According to r2SCAN, GaCu4Pu in Cmmm, no. 65 has a particle elongation (Gibbs–Wulff construction) of 1.01 and a surface energy weighted by Wulff facet area fractions of 1.387 J/m^2.
At the r2SCAN+rVV10 level, Zr5Ge2Te2 in Cmce shows a particle elongation (Gibbs–Wulff construction) of 1.02, a flatness of the minimum-surface-energy crystal shape of 2.06, a fraction of the Wulff shape covered by the predominant {hkl} family of 48 %, a surface energy weighted by Wulff facet area fractions of 1.13 J/m^2, an E_f of a 5 nm nanoparticle of -0.747 eV per atom and an equilibrium crystal shape (ECS) sphericity Ψ of 0.85.
According to r2SCAN+rVV10, YZr4N4 in I4/m has a particle elongation (Gibbs–Wulff construction) of 1.05, a flatness of the minimum-surface-energy crystal shape of 1, a fraction of the Wulff shape covered by the predominant {hkl} family of 53 %, a surface energy weighted by Wulff facet area fractions of 1.808 J/m^2, an E_f of a 5 nm nanoparticle of -1.584 eV per atom and an equilibrium crystal shape (ECS) sphericity Ψ of 0.85.
At the r2SCAN level, Ti3SnO8 in P2 shows a particle elongation (Gibbs–Wulff construction) of 1.08, a flatness of the minimum-surface-energy crystal shape of 1.01 and an equilibrium crystal shape (ECS) sphericity Ψ of 0.936.
At the r2SCAN level, Ba3Ru2O7 in I4/mmm shows a particle elongation (Gibbs–Wulff construction) of 1, a flatness of the minimum-surface-energy crystal shape of 1.99, a fraction of the Wulff shape covered by the predominant {hkl} family of 51 %, a surface energy weighted by Wulff facet area fractions of 0.71 J/m^2, an E_f of a 5 nm nanoparticle of -2.099 eV per atom and a {001} Wulff area fraction of 51 %.
According to r2SCAN+rVV10, Ba5Si8O21 in C2/c, no. 15 has a particle elongation (Gibbs–Wulff construction) of 1.005, a flatness of the minimum-surface-energy crystal shape of 1.19, a fraction of the Wulff shape covered by the predominant {hkl} family of 27 %, a surface energy weighted by Wulff facet area fractions of 1.08 J/m^2, an E_f of a 5 nm nanoparticle of -3.092 eV per atom and an equilibrium crystal shape (ECS) sphericity Ψ of 0.90.
At the r2SCAN+rVV10 level, TaScB4 in Immm, no. 71 shows a particle elongation (Gibbs–Wulff construction) of 1.01, a flatness of the minimum-surface-energy crystal shape of 1.021, a surface energy weighted by Wulff facet area fractions of 3.27 J/m^2, an E_f of a 5 nm nanoparticle of -0.721 eV per atom and an equilibrium crystal shape (ECS) sphericity Ψ of 0.92.
At the r2SCAN+rVV10 level, Bi2La3Te in Immm, no. 71 shows a particle elongation (Gibbs–Wulff construction) of 1, a flatness of the minimum-surface-energy crystal shape of 1.004, a surface energy weighted by Wulff facet area fractions of 0.64 J/m^2, an E_f of a 5 nm nanoparticle of -1.301 eV per atom and an equilibrium crystal shape (ECS) sphericity Ψ of 0.81.
According to r2SCAN, eta-Cu3Ti3O has a particle elongation (Gibbs–Wulff construction) of 1, a flatness of the minimum-surface-energy crystal shape of 1, a surface energy weighted by Wulff facet area fractions of 1.97 J/m^2, an E_f of a 5 nm nanoparticle of -0.726 eV per atom and an equilibrium crystal shape (ECS) sphericity Ψ of 0.98.
According to r2SCAN+rVV10, Y5BiTe5 in C2/m has a particle elongation (Gibbs–Wulff construction) of 1.03, a flatness of the minimum-surface-energy crystal shape of 1.09, a fraction of the Wulff shape covered by the predominant {hkl} family of 35 %, a surface energy weighted by Wulff facet area fractions of 0.572 J/m^2, an E_f of a 5 nm nanoparticle of -1.403 eV per atom and an equilibrium crystal shape (ECS) sphericity Ψ of 0.82.
According to r2SCAN, ZrMoN in P4/nmm has a particle elongation (Gibbs–Wulff construction) of 1, a flatness of the minimum-surface-energy crystal shape of 1.4, a fraction of the Wulff shape covered by the predominant {hkl} family of 54 %, a surface energy weighted by Wulff facet area fractions of 1.858 J/m^2, an E_f of a 5 nm nanoparticle of -1.043 eV per atom and an equilibrium crystal shape (ECS) sphericity Ψ of 0.81.
At the r2SCAN+U level, NiSeO4 (nickel selenate) in Cmcm, no. 63 shows a particle elongation (Gibbs–Wulff construction) of 1.05, a flatness of the minimum-surface-energy crystal shape of 1.35, a fraction of the Wulff shape covered by the predominant {hkl} family of 42 %, a surface energy weighted by Wulff facet area fractions of 0.65 J/m^2, an E_f of a 5 nm nanoparticle of -0.923 eV per atom and an equilibrium crystal shape (ECS) sphericity Ψ of 0.91.